First-principles data

r2SCAN meta-GGA gives Hf2MnIr (Fm-3m, cubic) a volume of 16.5 Å³/atom.
r2SCAN meta-GGA gives MnPd12Pt3 (P4/mmm, tetragonal) a volume of 15.0 Å³/atom.
r²SCAN+U gives CoMn2Ti3(PO4)6 (P1, triclinic) a volume of 12.4 Å³/atom.
r²SCAN+U+rVV10 gives LiTlFe2Br8 (C2/m, monoclinic) a volume of 31.4 Å³/atom.
r2SCAN meta-GGA gives Pd5Zn2In (Pbam, orthorhombic) a volume of 15.2 Å³/atom.
r2SCAN meta-GGA predicts that BaAg2Sn3 (P6/mmm, hexagonal) has a volume of 27.0 Å³/atom.
r²SCAN+rVV10 gives GdUH2I4 (P-6m2, hexagonal) a volume of 27.6 Å³/atom.
r2SCAN meta-GGA predicts that Cu2RhTe4 (Imma, orthorhombic) has a volume of 24.0 Å³/atom.